| compound | symmetry | system | method | result |
|---|---|---|---|---|
| AlCd₂AgTe₄ | I4̄2m, No. 121 | ε_biax = +1.5% in the (001) plane | r2SCAN+D3(BJ)-ATM | volume 32.7 Å³ per atom |
| Sn₃MgO₄ | Pmm2, No. 25 | - | optB88-vdW | direction-averaged hole mass mh (harmonic mean) 0.628 m0 |
| cubic calcium hexafluorozirconate | Fm3̄m, No. 225 | - | DFT-HSE06 | wavenumber of the lowest-lying optical phonon at the Brillouin zone centre (negative if imaginary) 34.46 cm^-1 |
| SnPb₃S₄ | C2/m, No. 12 | ε_biax = -0.75% in the (001) plane | DFT-PBEsol | energy relative to the unstrained structure 1.004 meV/atom; average in-plane stress (tensile positive) -0.830 GPa |